Simulation summary

* reaction Ir(hfac)(CO)2* + O* → Ir(CF3C(O)CC(CF3)O)(CO)2* + OH* on Ir(211) precovered with 5.5 O per nm², 1.82 nm² cell, hfac: hexafluoroacetylacetonate: r2SCAN+rVV10//rev-vdW-DF2 (remark: the same calculation in rev-vdW-DF2 missed its lab check on clean surfaces' barriers; the layer rearranges into a higher form than its reference, and a lower one may exist; the search may have missed a lower arrangement of the layer) ΔE‡ from the separately adsorbed reactants 1.14 eV
* the gas-phase reaction Al(CH3CH(CH3)O)(CH3)2 + Si(NH2)(OSiH3)3 → Al(NHSi(OSiH3)3)(CH3)2 + CH3CH(CH3)OH, second reactant: a molecular model of an amino group on oxide; surface modeled: silicon oxynitride: collision-limit rate theory on r2SCAN-D4//ωB97X-D3(BJ) (remark: not checked against measurements; no saddle was found, and the real rate may be far lower; the pair has a much lower bound form, so the molecule may stay on the site instead; the new group bends back onto the metal, which a surface may not allow; the path was sought to a higher form of the product, so it may be slower) log10 k_∞ at 100 °C (upper limit, k_∞ in cm³ molecule⁻¹ s⁻¹) -13.9, log10 k_∞ at 200 °C (upper limit, k_∞ in cm³ molecule⁻¹ s⁻¹) -13.2, log10 k_∞ at 300 °C (upper limit, k_∞ in cm³ molecule⁻¹ s⁻¹) -12.8, log10 k_∞ at 400 °C (upper limit, k_∞ in cm³ molecule⁻¹ s⁻¹) -12.5
* (0001)-oriented hexagonal La2O3 with a hydroxylated surface carrying 10.0 OH sites per nm², F atom (in F5W; bonded to W; F-W 1.90 Å; one of 2 alike) of the adsorbed product of the step O-H* + WF6 → O-WF5* + HF, surface concentration Γ = 0.83 nm⁻²: r2SCAN+rVV10 (remark: one of several forms of this termination; the surface is metastable, as it has a lower form; the product may have lower forms) height z (z = 0 at the top heavy atom of the adsorbate-free surface) 2.3 Å
* 2H-CdS (P6₃mc) with Al substituting for 1.39% of the Cd, 2.8×10²⁰ cm⁻³, periodically repeated neutral impurity, at the pure host's r2SCAN+rVV10 lattice constants, SOC not included: r2SCAN meta-GGA (remark: not checked against measurements) Fermi energy measured from the bottom of the conduction band for rigid filling of the undoped host bands with as many electrons 0.679 eV, g(E_F) of the undoped host in the rigid-band model at equal electron concentration 8.2e+20 per eV per cm³
* antiferrodistortive strontium titanium oxide, gold substituting for titanium (Au_Ti), M_tot = 1 μ_B at q = -2, M_tot = 0 μ_B at q = -3: HSE06 hybrid DFT (remark: one charge is never the lowest (negative U); one vibration describes it poorly; depends on the cell's size; may include a distortion of the host itself; such values missed their lab check) Huang–Rhys factor for lattice relaxation after the charge-state change -3 → -2, evaluated in charge state -2 79, effective phonon energy at charge -2, -2/-3 configuration coordinate 16 meV, Huang–Rhys factor for lattice relaxation after the charge-state change -2 → -3, evaluated in charge state -3 86, effective phonon energy at charge -3, -2/-3 configuration coordinate 18 meV, photoluminescence linewidth at 0 K for recombination of a valence-band hole with the defect in charge state -3 0.42 eV
* c-boron nitride, oxygen–carbon complex (O_N–C_N), charge +1, spin 1/2, about C1 symmetry, nucleus: B with 3 N at 1.53 to 1.54 Å and 1 C at 1.72 Å, 1.72 Å from the atom with the most spin: r2SCAN on HSE06 geometries ¹¹B quadrupolar coupling constant C_Q 0.75 MHz, local spin population from Voronoi analysis 0.113 electrons
* ZnF2 (101), reaction Zn* + 2 F* + CH4(g) → Zn vacancy + ZnF(CH3)(g) + HF(g) at a top Zn atom (originally bonded to 5 F), cell area 1.32 nm²: ωB97M-V//r2SCAN+rVV10 (remark: r2SCAN+rVV10 missed its lab check on which materials etch) net reaction energy per atom removed 4.19 eV
* monoclinic zirconium oxide, hydrogen–tantalum complex (H_i–Ta_Zr), energetically preferred configuration in each charge state: DD-r2SCAN (remark: the pair may not be bound; not checked against measurements) transition level ε(2+/0) measured from the VBM 4.10 eV, pressure coefficient of the (+2/0) transition level relative to the valence band maximum 7 meV/GPa, pressure derivative of the (+2/0) level depth below the conduction-band minimum -5 meV/GPa
* the aqueous cleavage of the Si-O bond of Si(CH3)2-O in the ring Si(CH3)2O(SiH2O)3 (a cluster model of a low-k organosilicate) by HF, 3 further explicit waters, etchant at 1 mol/L, associative path: PBE0-D3(BJ)/SMD//B3LYP-D4 (remark: this method missed its lab check; in ωB97M-V/SMD it lies below a neighboring minimum, so is no barrier from that side) ΔG_TS1 vs. isolated reactants (Si–F bond making plus 2 H transfers, T = 25 °C) 96.2 kJ/mol, ΔG(separated reactants → TS2) for Si–O bond cleavage with 2 transfers of H at 25 °C 90.0 kJ/mol
* indium gallium oxide (amorphous, 1 In per 5 Ga), Ga atom (bonded to 5 O; 3.07 Å from the defect) at an O vacancy holding one H (charge -1; as H on metal; the missing O was bonded to 1 In and 2 Ga; nearest metals Ga at 1.7 Å, In at 1.9 Å, Ga at 2.1 Å, Ga at 3.1 Å and Ga at 3.6 Å): r2SCAN meta-GGA (remark: not checked against measurements; a learned potential made the glass; metals trap two of the electrons, and in HSE06 such forms are almost never as stable as charge +1; without the cell's charged background, about 0.2 eV higher per unit of positive charge; with the core hole its sign may differ) initial-state Ga 1s binding energy relative to the average for gallium in the defect-free film 0.27 eV, defect-induced initial-state shift in the Ga 1s binding energy of the same atom 0.18 eV
* the reaction CH2CHC* → CHCHC* + H* on Al-terminated Ni2Al3(10-11): RPBE//rev-vdW-DF2 activation barrier relative to the adsorbed reactant 1.12 eV
* gallium(III) nitride, vacancy–zinc complex (Va_N–Zn_Ga), defect charge of 0: r2SCAN meta-GGA (remark: such values missed their lab check) mean initial-state N 1s binding energy shift of 3 atoms at 2.5 Å from the defect centre, relative to the pristine crystal -0.30 eV, mean initial-state N 1s binding energy shift of 5 atoms at 3.3 Å from the defect centre, relative to the pristine crystal 0.14 eV, initial-state shift in N 1s core-electron binding energy (ΔCEBE) from its perfect-crystal value, for a single atom 4.1 Å from the defect center -0.04 eV
* HfO2 in Pca21, C on O's site next to F on O's site, charge 0, spin 1/2, on the O site with 3 Hf at a mean 2.10 Å and the O site with 4 Hf at a mean 2.18 Å, about C1 symmetry, nucleus: O with 3 Hf at 2.01 to 2.17 Å, 2.82 Å from the atom with the most spin: HSE06 hybrid DFT (remark: this charge is never the stable one; the electron may be partly the host's own) isotropic hyperfine parameter a for ¹⁷O -7.86 MHz, ¹⁷O dipolar hyperfine coupling T (A∥ = a_iso + 2T) -3.03 MHz, e²qQ/h for ¹⁷O 1.83 MHz, asymmetry parameter of the electric-field-gradient (EFG) tensor 0.40, local spin population from Voronoi analysis 0.018 electrons, s-projected spin magnetization within the atom's PAW sphere 0.001 electrons
* gallium zinc oxide (amorphous, 2 Ga per 1 Zn), O atom (bonded to 3 Ga; 3.39 Å from the defect) at interstitial H (charge -1; as H on metal; nearest metals Ga at 1.5 Å, Ga at 2.6 Å, Ga at 2.8 Å, Ga at 3.1 Å and Zn at 3.1 Å): r2SCAN meta-GGA (remark: not checked against measurements; a learned potential made the glass; usually not the lowest form at this charge; includes a lasting rearrangement of the glass; without the cell's charged background, about 0.2 eV higher per unit of positive charge; with the core hole its sign may differ) initial-state O 1s binding energy relative to the average for oxygen in the defect-free film -0.11 eV, defect-induced initial-state shift in the O 1s binding energy of the same atom -0.47 eV
* In0.5Ga0.5As(110) (clean surface), surface Ga atom (bonded to 3 As, and to O of the adsorbate; 0.6 Å below the adsorbate-free surface's top heavy atom) beside intact adsorbed RuO4, surface concentration Γ = 0.69 nm⁻²: r2SCAN on r2SCAN+rVV10 geometries (remark: the alloy is an ordered stand-in; a bond of the surface opens) ground-state Bader charge of Ga 0.87 e, Q_Bader of Ga (final state, incl. core-hole charge) 0.85 e
* GeO2 on Ge(001), interstitial H (charge -1; 2.6 Å into the amorphous GeO2 from the interface; nearest its centre are H at 0.0 Å, O at 1.0 Å and O at 2.3 Å) in a stack: PBEsol on HSE06 geometries (remark: atoms' shifts narrowly missed their lab check; one small model of the interface; atoms move off their sites; the H stays a proton, with its electrons on the stack's own atoms) defect-induced O 1s BE shift in the initial-state approximation (one atom, 1.0 Å from the defect center) -0.33 eV, defect-induced O 1s BE shift in the initial-state approximation (one atom, 2.3 Å from the defect center) 0.13 eV, defect-induced Ge 2p BE shift in the initial-state approximation (one atom, 2.3 Å from the defect center) -0.38 eV, defect-induced chemical shift of the oxygen 1s binding energy (initial state, one atom, lower-valued of 2 environments at 2.8 Å from the defect centre) 0.01 eV, defect-induced ΔE_B(O 1s) (initial state, one atom 2.8 Å from the defect center, higher of 2 distinct values there) 0.11 eV, defect-induced O 1s BE shift in the initial-state approximation (one atom, 3.0 Å from the defect center) -0.35 eV
* a single W adatom on Cu(111) with Ga in a quarter of its top layer: transition-state theory on PBEsol with r2SCAN+rVV10's prefactor (remark: not checked against measurements; functionals disagree on its spin; the added element's arrangement is assumed) Γ_hop per path in the easiest direction at 25 °C 9.9e+08 s⁻¹, Γ_hop per path in the easiest direction at 100 °C 4.1e+09 s⁻¹, Γ_hop per path in the easiest direction at 250 °C 2.1e+10 s⁻¹, Γ_hop per path in the easiest direction at 400 °C 5.1e+10 s⁻¹
* amorphous In-Ga-Zn oxide (In:Ga:Zn = 10:1:1), In atom (bonded to 5 O; to 6 O without the defect; 2.38 Å from the defect) at an O vacancy with one H 2.5 Å away (charge -1; as H on metal; the missing O was bonded to 3 In and 1 Ga; the metals nearest to the vacant site are Ga at 1.6 Å, In at 2.1 Å, In at 2.2 Å, In at 2.4 Å and In at 3.6 Å): LAK on r2SCAN geometries (remark: such values missed their lab check, which had only other elements; a learned potential made the glass; the structure isn't a minimum in HSE06; metals trap two of the electrons, and in HSE06 such forms are almost never as stable as charge +1; the sign means little, as η is near 1) ¹¹⁵In quadrupolar coupling constant C_Q 241 MHz
* Ni(CH2CHCH2)2* → Ni(CH2CHCH2)(CH2CHCH)* + H* on Si-precovered Ni/Si-terminated NiSi(111) (2.6 Si/nm²), A = 1.16 nm²: harmonic transition-state theory on rev-vdW-DF2 (remark: this method missed its lab check on clean surfaces' barriers; the barrier may be too low, as DFT didn't follow the whole path; may be too fast, as any rise to the separated fragments isn't counted) log10 of the forward rate constant in s⁻¹ at 200 °C 0.0, log10 of the forward rate constant in s⁻¹ at 300 °C 2.2, log10 of the forward rate constant in s⁻¹ at 400 °C 3.8, log₁₀ of the surface reaction probability per collision from the gas phase at 300 °C -0.4
* Si diffusion along the Σ5 twist grain boundary on the (001) plane of fcc Rh: DFT (PBEsol) (remark: the same calculation in r2SCAN missed its lab check) activation energy for diffusion along [310] (including any defect formation energy) 1.97 eV, activation energy for diffusion along [-130] (including any defect formation energy) 1.95 eV, activation energy in the easiest direction minus the bulk value -1.29 eV, difference between grain-boundary and bulk activation energies plus segregation energy (lowest-barrier direction) -1.86 eV
* Hf(NH3)Br2* dissociation to Hf(NH2)Br2* + H* on the HfN(100) surface exposing both Hf and N: harmonic transition-state theory on optB88-vdW//rev-vdW-DF2 (remark: the same calculation in rev-vdW-DF2 missed its lab check on barriers; the barrier may be too low, as DFT didn't follow the whole path) log10 of the forward rate constant in s⁻¹ at 200 °C 7.1, log10 of the forward rate constant in s⁻¹ at 300 °C 8.0, log10 of the forward rate constant in s⁻¹ at 400 °C 8.6, log10 of the reverse reaction rate per site in s⁻¹ at unit coverages and 300 °C -2.7
* gaseous SO(OH)2, name: sulfurous acid: binary-encounter-Bethe (BEB) theory on G0W0 levels//ωB97X-D3(BJ) (remark: not checked against measurements) rate coefficient for ionization by electron impact (Maxwell–Boltzmann distribution, k_BT_e = 2 eV) 8.2e-17 m³/s, rate coefficient for ionization by electron impact (Maxwell–Boltzmann distribution, k_BT_e = 3 eV) 8.8e-16 m³/s, rate coefficient for ionization by electron impact (Maxwell–Boltzmann distribution, k_BT_e = 5 eV) 7.2e-15 m³/s, rate coefficient for ionization by electron impact (Maxwell–Boltzmann distribution, k_BT_e = 10 eV) 4.5e-14 m³/s
* Ga on Hf's site near the interface of amorphous HfO2 on amorphous InGa3Zn2O8, 5.8 Å into the amorphous HfO2 from interface 2, at a site bonded to 7 O: HSE06 hybrid DFT (remark: one site in one model; includes a wider rearrangement of the stack; involves a charge at which the stack's own anions bond to each other; this method missed its lab check; includes rebonding) ΔQ between the relaxed geometries of charge states +1 and -1 16.9 amu^½ Å
* cubic rhodium aluminide in No. 221, S bound to the Al vacancy, S with 8 Rh and 5 Al neighbors, incl. vacancy formation, μ_S from H2S with H2 released, μ_Al from pure Al: r2SCAN+rVV10 on rescaled r2SCAN geometries (remark: not checked against measurements) energy of solution ΔE_sol (ZPE not included) 4.36 eV, ΔE_sol (with r2SCAN ZPE correction) 4.26 eV